{"formula": "calcium copper germanide (CaCu2Ge2)", "sg": "I4/mmm", "case": "r2SCAN-relaxed structure", "xc": "r2SCAN + Boltzmann transport with a constant mean free path", "remark": "this method missed its lab check", "apparent carrier density from the size of the mean Hall coefficient at 295 K [×10²² cm⁻³]": 6.25, "Hall mobility at 295 K per nm of mean free path [cm²/(V s)]": 0.799}
{"formula": "LaRhIn intermetallic", "sg": "P-62m", "case": "r2SCAN-relaxed structure", "xc": "r2SCAN + Boltzmann transport with a constant mean free path", "remark": "this method missed its lab check; the bands' parts of the mean Hall coefficient nearly cancel, so unequal scattering could change even its sign", "apparent carrier density from the size of the mean Hall coefficient at 295 K [×10²² cm⁻³]": 21.0, "Hall mobility at 295 K per nm of mean free path [cm²/(V s)]": 0.169}
{"formula": "AlB2-type scandium diboride", "case": "r2SCAN-relaxed structure", "xc": "r2SCAN + Boltzmann transport with a constant mean free path", "remark": "this method missed its lab check; the bands' parts of the mean Hall coefficient nearly cancel, so unequal scattering could change even its sign", "apparent carrier density from the size of the mean Hall coefficient at 295 K [×10²² cm⁻³]": 52.8, "Hall mobility at 295 K per nm of mean free path [cm²/(V s)]": 0.112}
{"formula": "Heusler Cu2ZrAl", "sg": "Fm-3m", "case": "r2SCAN-relaxed structure", "xc": "PBEsol + Boltzmann transport with a constant mean free path", "remark": "the same calculation in r2SCAN missed its lab check", "apparent carrier density from the size of the mean Hall coefficient at 295 K [×10²² cm⁻³]": 3.08, "Hall mobility at 295 K per nm of mean free path [cm²/(V s)]": 1.66}
{"formula": "scandium osmium carbide (Sc3OsC4)", "sg": "C2/m", "case": "crystal structure from r²SCAN, cell edges b, c, a in order of increasing length", "xc": "HSE06 + Boltzmann transport with a constant mean free path", "remark": "the same calculation in r2SCAN missed its lab check; may not be converged; so anisotropic that a polycrystal's value can lie far from the mean", "apparent carrier density from the size of the mean Hall coefficient at 295 K [×10²² cm⁻³]": 2.11, "Hall mobility at 295 K per nm of mean free path [cm²/(V s)]": 1.07}
{"formula": "Au3Zn intermetallic", "sg": "Cmce", "case": "r²SCAN geometry, cell setting with c < b < a", "xc": "LAK + Boltzmann transport with a constant mean free path", "remark": "the same calculation in r2SCAN missed its lab check", "apparent carrier density from the size of the mean Hall coefficient at 295 K [×10²² cm⁻³]": 3.51, "Hall mobility at 295 K per nm of mean free path [cm²/(V s)]": 1.07}
{"formula": "niobium palladium silicide (NbPdSi)", "sg": "Pnma", "case": "r2SCAN cell and atomic positions, with c > a > b", "xc": "PBEsol + Boltzmann transport with a constant mean free path", "remark": "the same calculation in r2SCAN missed its lab check", "apparent carrier density from the size of the mean Hall coefficient at 295 K [×10²² cm⁻³]": 2.08, "Hall mobility at 295 K per nm of mean free path [cm²/(V s)]": 1.60}
{"formula": "Zr5Sb3S", "sg": "P63/mcm", "case": "r2SCAN structure", "xc": "HSE06 + Boltzmann transport with a constant mean free path", "remark": "the same calculation in r2SCAN missed its lab check; so anisotropic that a polycrystal's value can lie far from the mean", "apparent carrier density from the size of the mean Hall coefficient at 295 K [×10²² cm⁻³]": 0.742, "Hall mobility at 295 K per nm of mean free path [cm²/(V s)]": 3.32}